{"compound": "amorphous SiO2 with 1.4 free OH per nm²", "system": "one impact of a neutral 50 eV Ar atom, incident along the normal, aimed at a point 0.1 Å from the highest Si atom, on a line that passes 1.28 Å from O at the top and 1.96 Å from H 0.1 Å above the top, slab at 0 K", "method": "PBEsol on r2SCAN geometries", "remark": "not checked against measurements; the slab is thin for this impact; one trajectory, not a mean; a learned potential made the glass", "net energy change of the relaxed slab plus any departed species at rest, relative to the pristine slab and the free projectile [eV]": 4.70}